DFT results

LDA gives Ti3AuN in Pm-3m (+2% biaxial strain in the (001) plane) a density of states within about 0.2 eV of the Fermi level of 1.105 states/eV per atom and a largest spin moment on one atom of 0.000 μB.
BLYP predicts that PdPt5Fe2 in I4/mmm (remark: not the ground state) has a density of states within about 0.2 eV of the Fermi level of 1.198 states/eV per atom, a spin polarisation near the Fermi level of -41.70 % and a largest spin moment on one atom of 3.150 μB.
HSEsol gives ordered Ta<sub>0.5</sub>Nb<sub>0.5</sub> in Fd-3m, No. 227 a density of states within about 0.2 eV of the Fermi level of 1.157 states/eV per atom and a mean Fermi velocity of 6.719 10⁵ m/s.
r²SCAN predicts that vanadium disilicide (VSi<sub>2</sub>) in Cmcm, No. 63 (at the lattice parameters of TiSi<sub>2</sub>) has a density of states within about 0.2 eV of the Fermi level of 0.486 states/eV per atom.
HSEsol gives Ti<sub>3</sub>Sn in Pm-3m, No. 221 (uniaxially strained by +1% along [111]) a density of states within about 0.2 eV of the Fermi level of 0.824 states/eV per atom, an energy relative to the unstrained cell of 1.402 meV/atom and a uniaxial stress, positive in tension of 2.512 GPa.
HSE06 gives CrNi<sub>2</sub> in P6<sub>3</sub>/mmc, No. 194 (at the lattice parameters of CrRh<sub>2</sub>) a density of states within about 0.2 eV of the Fermi level of 0.447 states/eV per atom, a spin polarisation near the Fermi level of -22.50 % and a largest spin moment on one atom of 3.538 μB.
PBEsol gives Cu<sub>7</sub>Co in Fm-3m, No. 225 (at the lattice parameters of Rh<sub>7</sub>Co) a density of states within about 0.2 eV of the Fermi level of 0.708 states/eV per atom, a spin polarisation near the Fermi level of -53.66 % and a largest spin moment on one atom of 1.483 μB.
PBEsol predicts that MoPt<sub>2</sub>Cu in P4/mmm, No. 123 has a density of states within about 0.2 eV of the Fermi level of 0.518 states/eV per atom, a mean Fermi velocity of 5.409 10⁵ m/s, a shear modulus (Hill average) of 122.5 GPa, a Young's modulus (Hill average) of 316.8 GPa, an elastic constant C11 of 466.2 GPa and an elastic constant C12 of 117.5 GPa.
MVS predicts that Bi2Ga2AlSb5 in R3m (on the lattice of In2Ga2AlSb5) has a density of states within about 0.2 eV of the Fermi level of 0.282 states/eV per atom.
r²SCAN gives MgPd2Zn3 in P6/mmm a density of states within about 0.2 eV of the Fermi level of 0.304 states/eV per atom.
HSE06 predicts that CaYZn<sub>2</sub>Ge<sub>2</sub> in P-3m1, No. 164 (at the lattice parameters of CaYCu<sub>2</sub>Ge<sub>2</sub>) has a density of states within about 0.2 eV of the Fermi level of 0.279 states/eV per atom.
PBEsol gives orthorhombic nickel monogermanide a density of states within about 0.2 eV of the Fermi level of 0.304 states/eV per atom.